Q: What does LDA give for IrCoAl2 (P4/mmm)?
A: The density of states within about 0.2 eV of the Fermi energy is 0.372 states/eV per atom, the Fermi-surface average of v$_F$ is 3.396 10⁵ m/s and the max. atomic spin moment m$_s$ is 0.000 Bohr magnetons.

Task: estimate the HSE06 result for the Mn-Fe compound MnFe$_6$ (C2/m, monoclinic) (remark: not the ground state; doubtful: it includes the strain energy of another functional's geometry).
Answer: formation enthalpy 0.63 eV per atom

Q: What does AM05 give for the hafnium tungsten nitride HfW$_2$N (P4/nmm, tetragonal) (remark: doubtful: it includes the strain energy of another functional's geometry)?
A: The formation enthalpy is -0.86 eV per atom.

Task: estimate the AM05 result for the molybdenum nitride MoN (P6$_3$/mmc, hexagonal).
Answer: density of states within about 0.2 eV of the Fermi energy 0.393 states/eV per atom